First-principles data

Within DFT-r2SCAN, a (010) film of TiSiO4 (about 9 Å thick (on the ordered crystal's own axes), with S for the outermost O) is found to have an electron affinity of 5.9 eV.

tetragonal CaGa4Ti2 (I4/mmm, tetragonal) was studied in DFT-PBEsol, where its single-crystal elastic constant C33 equals 113.0 GPa, its single-crystal elastic constant C44 equals 62.29 GPa, its isotropic Poisson ratio (VRH) equals 0.249, its aggregate compressional wave velocity V_P equals 5.323 km s⁻¹, its polycrystalline transverse sound velocity equals 3.079 km s⁻¹ and its Θ_D (elastic) equals 393.6 K.

Within DFT-HSE06, a sheet of Pb2HgO2Cl2 (C2/m) (2 layers) is found to have an electron affinity of 3.0 eV.

rhombohedral Mo2Ti2V (R-3m, rhombohedral) was studied in DFT-HSE06, where its DOS near E_F (about ±0.2 eV) equals 0.902 states/eV per atom.

A film, in (010) orientation, of CuGe2Sr2 (~9 Å thick, indexed on the ordered crystal's axes, outermost Sr replaced by La) was studied in HSEsol, where its calculated band gap equals 0.0 eV.

Within DFT-PBEsol, orthorhombic NbRu6Ti5(001) surface (Immm, orthorhombic) (6.5 Å thick layer) is found to have a DOS near E_F (about ±0.2 eV) of 0.778 states/eV per atom.

Within DFT-r2SCAN, a film, in (110) orientation, of Cd2Se3Zn (t_film ≈ 8 Å, surface ∥ parent {21-30}_hex, Te replacing the outermost Se) is found to have a valence band maximum below the vacuum level of 5.9 eV.

Within DFT-HSE06, orthorhombic AlLaMgNi(110) surface (Cmc2_1, orthorhombic) (4.0 Å thick layer) is found to have a calculated band gap of 0.0 eV.

monoclinic ordered Bi2Se0.5Te2.5(010) surface (C2/m, monoclinic) (4.3 Å thick layer) was studied in DFT (LDA) (remark: doubtful: it includes the strain energy of another functional's geometry), where its surface energy equals 0.4 J m-2.

orthorhombic In2IrLa(010) surface (Cmcm, orthorhombic) (15.3 Å thick layer) was studied in DFT-PBEsol, where its DOS near E_F (about ±0.2 eV) equals 0.556 states/eV per atom.

Neutral Cd on the Zn site in tetragonal CdMgO4Zn2 (P-42m, tetragonal) (32-atom supercell, referenced to the pure elements) was studied in DFT-PBEsol, where its defect formation energy equals 1.0 eV.

A neutral Te-site vacancy (site 6 of 8) in trigonal Mo2Te8VW (P3m1, trigonal) (supercell size: 36 atoms) was studied in GAM, where its calculated largest energy gap near the Fermi level equals 0.332 eV and its calculated occupied-unoccupied gap equals 0.332 eV.

Neutral Hf on the Nb site in tetragonal CHf2N3Nb2 (P4/mmm, tetragonal) (32-atom supercell, referenced to the pure elements) was studied in PET-OMAD-S (machine-learned potential), where its defect formation energy equals -1.4 eV.

A Zn-for-Cu substitution in tetragonal Al5CuHf (P4/mmm, tetragonal) (1 of 4 replaced) was studied in DFT-PBEsol, where its DOS near E_F (about ±0.4 eV) equals 0.443 states/eV per atom.

A Rh-for-Ag substitution in L1₂-ordered AgPt3 (1 of 8 replaced) was studied in DFT-r2SCAN, where its a equals 3.961 Å, its average distance from the dopant site to its 12 nearest neighbors equals 2.769 Å and its relative change in volume per atom equals -0.576 %.

trigonal Ga2GeMn2(10-10) surface (P-3m1, trigonal) (10.6 Å thick layer) was studied in DFT-HSE06 (remark: doubtful), where its electron work function equals 4.3 eV.